Calculated properties

L21 NbRu₂Al, lithium-for-niobium substitution, 1 in 8 by r2SCAN meta-GGA → substitution energy 2.77 eV
Au3 Bi1 In4 Sn1 [P3m1, No. 156], zinc-for-indium substitution (site 4 of 4), 1 in 16 by r2SCAN meta-GGA → substitution energy 0.30 eV
Ag1 Ca1 Ge1 Ni1 [P4/nmm, No. 129], silicon-for-germanium substitution, 1 in 8 by r2SCAN+SOC (remark: doubtful: it includes the strain energy of another functional's geometry) → substitution energy -0.14 eV
In2 S1 Sn1 [I4̄2d, No. 122], germanium-for-tin substitution, 1 in 8 by r2SCAN+D3(BJ)+SOC (remark: doubtful: it includes the strain energy of another functional's geometry) → substitution energy -0.06 eV
IrN₂ (iridium dinitride) [P2₁/c, No. 14], arsenic-for-nitrogen substitution (site 1 of 2), 1 in 32 by DFT (PBEsol) (remark: doubtful: the cell isn't fully relaxed) → substitution energy 2.36 eV
Sc2 Se1 [P6₃/mmc, No. 194], tantalum-for-scandium substitution, 1 in 16 by HSE06 hybrid DFT (remark: doubtful: the cells may differ in a second way, such as a distortion that only some of them made, so their differences needn't come from the stated change) → substitution energy 1.07 eV
Hg5 S3 Se3 Zn1 [P3m1, No. 156], antimony-for-sulfur substitution (site 3 of 3), 1 in 9 by mBEEF (remark: doubtful: it includes the strain energy of another functional's geometry) → substitution energy 1.60 eV
Cu1 Ga1 Mg2 Se4 [I4̄2m, No. 121], sulfur-for-selenium substitution, 1 in 20 by optPBE-vdW (remark: doubtful: it includes the strain energy of another functional's geometry) → substitution energy -0.47 eV
laitakarite (Bi₄Se₃) [R3̄m, No. 166], phosphorus-for-bismuth substitution (3-fold site), 1 in 16 by vdW-DF3-opt1 (remark: doubtful: it includes the strain energy of another functional's geometry) → substitution energy 0.34 eV
S2 Se2 Sn1 Zr1 [C2/m, No. 12], bismuth-for-selenium substitution (next to 1 Sn and 2 Zr), 1 in 8 by SOGGA (remark: doubtful: it includes the strain energy of another functional's geometry) → substitution energy 0.60 eV
ordered Mg₀.₅Zn₀.₅Ga₂O₄ [C2/m, No. 12], cadmium-for-gallium substitution (4-fold site), 1 in 8 by SevenNet-l3i5 (machine-learned potential) → substitution energy 3.62 eV
Pd1 Sr2 [I4/mmm, No. 139], lithium-for-palladium substitution, 1 in 9 by r2SCAN meta-GGA → substitution energy 1.46 eV
ZrGe [Pnma], Ta substituting for Zr, 1 in 16 by HSE06 hybrid DFT → substitution energy 1.64 eV
Nb1 Ti1 V4 [F4̄3m, No. 216], tungsten-for-niobium substitution, 1 in 4 by PET-OMat-S (machine-learned potential) → substitution energy -0.20 eV
Rb1 Sc1 Te2 [R3m, No. 160], sulfur-for-tellurium substitution (site 2 of 2), 1 in 14 by r2SCAN meta-GGA → substitution energy -0.71 eV
In2GaAs2Sb [P1], Sn substituting for Ga (next to 3 As and 1 Sb), 1 in 6 by HSE06 hybrid DFT → substitution energy 0.99 eV
Ti2NbMo3N6 [R3], Zr substituting for Ti (site 1 of 2), 1 in 8 by PET-MAD-S 1.6 (machine-learned potential) → substitution energy 0.23 eV
ordered Cd₀.₇₅Zn₀.₂₅Se₀.₅Te₀.₅ [Pm, No. 6], sulfur-for-selenium substitution (next to 3 Cd and 1 Zn), 1 in 8 by DFT-LDA (remark: doubtful: it includes the strain energy of another functional's geometry) → substitution energy -0.23 eV
Ba2LaTaO6 [R-3], Hf substituting for Ba, 1 in 8 by r2SCAN meta-GGA → substitution energy 3.78 eV
In1 N2 Zr3 [P6₃/mmc, No. 194], sulfur-for-nitrogen substitution, 1 in 12 by DFT (PBEsol) → substitution energy 1.43 eV
C1 Fe1 La2 Zn1 [P4/mmm, No. 123], gallium-for-zinc substitution, 1 in 6 by vdW-DF2 (remark: doubtful: it includes the strain energy of another functional's geometry) → substitution energy -0.28 eV
Sr₂SnO₄ (distrontium stannate) [P4₂/ncm, No. 138], bismuth-for-tin substitution, 1 in 4 by TM (remark: doubtful: it includes the strain energy of another functional's geometry) → substitution energy 3.17 eV
Au2 Mn1 Pd9 [P4/mmm, No. 123], nickel-for-gold substitution, 1 in 8 by MACE-MPA-0 (machine-learned potential) → substitution energy 0.50 eV
monoclinic indium orthovanadate [C2/m, No. 12], zirconium-for-vanadium substitution (site 1 of 2), 1 in 4 by MS1 (remark: doubtful: it includes the strain energy of another functional's geometry) → substitution energy -0.30 eV